{"compound": "orthorhombic BaI2", "space_group": "Pnma", "method": "optB86b-vdW", "formation enthalpy [eV/atom]": -1.88, "expt.": "formation enthalpy -2.08 eV/atom (298 K)"}
{"compound": "Na2BeSnS4", "space_group": "I-4", "method": "HSE06", "magnetization M [μB per atom]": 0.00}
{"compound": "ScIn2Se4", "space_group": "R-3m", "method": "r²SCAN+rVV10", "computed E_gap [eV]": 0.00}
{"compound": "Cd2PbSiP4", "space_group": "I-4", "method": "r2SCAN", "mean atomic volume [Å^3/atom]": 24.1}
{"compound": "PrGaTe2", "space_group": "P2_1/m", "method": "r²SCAN+rVV10", "mean atomic volume [Å^3/atom]": 28.7}
{"compound": "In3Sb2Te", "space_group": "Immm", "method": "r²SCAN+rVV10", "bulk modulus B [GPa]": 57}
{"compound": "MgMnO3", "space_group": "R-3", "method": "r²SCAN+U, at 300 K with vibrations", "finite-temperature volume V at room temperature (r²SCAN+U, vibrations included) [Å^3/atom]": 9.79}
{"compound": "CuGaGeS4", "space_group": "I-4", "method": "r2SCAN", "mean atomic volume [Å^3/atom]": 20.1}
{"compound": "okayamalite (Ca2SiB2O7)", "method": "r²SCANh", "computed minimum direct band gap [eV]": 7.69, "mass per unit volume [g/cm^3]": 3.33, "energy above the lowest-energy combination of other phases [meV atom⁻¹]": -2}
{"compound": "Ag2O3", "space_group": "Fdd2", "method": "r²SCAN, from the elastic constants", "polycrystalline P-wave velocity VP [km s⁻¹]": 4.57, "transverse elastic wave velocity vt of the polycrystalline material [km s⁻¹]": 2.35, "Debye temperature θD calculated from elastic constants [K]": 329}
{"compound": "Mg2NbN3", "space_group": "Cmc21", "method": "G₀W₀@r²SCAN", "onset energy of fast electron-initiated impact ionization (G0W0) [eV]": 7.48, "G0W0 onset of fast hole-initiated impact ionisation [eV]": 12.3, "G_0W_0 lifetime τe at E − E_CBM = 15 eV [fs]": 0.75, "computed G0W0 band gap used for the impact ionization rates [eV]": 4.16}
{"compound": "Cs2Li2As", "space_group": "I4/mmm", "method": "r²SCAN, for the best-conducting or the mean polarisation", "interband onset energy (interband ε₂ = 1, best-conducting or average polarisation) [eV]": 1.32, "lowest plasmon energy for the most conductive or the average polarisation [eV]": 0.94}
{"compound": "RbInTe2", "space_group": "I4/mcm", "method": "r²SCAN's bands fitted to HSE06's (with spin-orbit coupling)", "input bandgap (HSE06+SOC) [eV]": 1.63}
{"compound": "PbSb2O6-type CaSb2O6(0001) surface", "space_group": "P-31m", "method": "r2SCAN", "ionization potential [eV]": 5.68}
{"compound": "SnSb4O12", "space_group": "Pbcn", "method": "r2SCAN", "magnetization M [μB per atom]": 0.00}
{"compound": "BiZn2VO6", "space_group": "P-1", "method": "r²SCAN+rVV10", "mean atomic volume [Å^3/atom]": 12.8}